Computed values

Within SevenNet-0 (machine-learned potential), orthorhombic Cr4CN3 (Cmmm) (remark: doubtful: it relaxed to a cell whose proportions differ from the given one's by over 8%) is found to have a minimum optical phonon frequency ω_min at the Γ point (imaginary modes negative) of -209.7 cm-1.
Within GFN1-xTB (tight binding), Al4NPAs2 (P-42m) is found to have a modulus of rigidity (Hill average) of 29.12 GPa, a Young's modulus E in the Hill approximation of 77.06 GPa, a C11 of 103.3 GPa, a C12 of 59.08 GPa, a C13 of 56.90 GPa and a C33 of 100.9 GPa.
Within PET-OMat-S (machine-learned potential), trigonal Ta2Mo2S7Se (P3m1) (remark: doubtful: it includes the strain energy of another functional's geometry) is found to have a heat of formation of -0.90 eV/atom.
orthorhombic Ag5NiSn2 (Pmm2) was studied in PET-OMat-S (machine-learned potential), where its atomic volume equals 18.3 A^3/atom.
Within PBE, monoclinic Y2AlBN4 (Cm) (at 2.5 GPa) is found to have an electron band mass of 0.38 mₑ.
rhombohedral Ga3BSb4 (R3m) was studied in PBE, where its density of states N(E) averaged over approximately EF ± 0.2 eV equals 0.049 states/eV per atom.
tetragonal ordered Si0.5Ge0.25Sn0.25 (P-4m2) (biaxial ε∥ = +1%, (001) plane) was studied in MS2, where its atomic volume equals 24.4 A^3/atom.
tetragonal Fe2NF (P-4m2) (at 5 GPa) was studied in SCAN, where its density of states N(E) averaged over approximately EF ± 0.2 eV equals 0.580 states/eV per atom, its Fermi velocity averaged over the Fermi surface equals 1.993 10⁵ m/s, its spin polarization near the Fermi level equals -63.02 % and its largest single-site spin moment (m_max) equals 2.076 μ_B.
Al2S2Se (P-3m1) was studied in PBE+D3(BJ), where its K0 equals 37 GPa.
Within PBEsol, GeSc2Te4 (I-4m2) is found to have an atomic volume of 28.0 A^3/atom.
Within PBEsol, TiV2NbO8 (C2/m) (+2.4% biaxial strain in the (010) plane) is found to have a density of states N(E) averaged over approximately EF ± 0.4 eV of 0.471 states/eV per atom, a spin polarization near the Fermi level of 88.93 % and a largest single-site spin moment (m_max) of 1.323 μ_B.
Within PBE, tetragonal SnZnO2 (P4mm) is found to have a density of states N(E) averaged over approximately EF ± 0.4 eV of 0.103 states/eV per atom.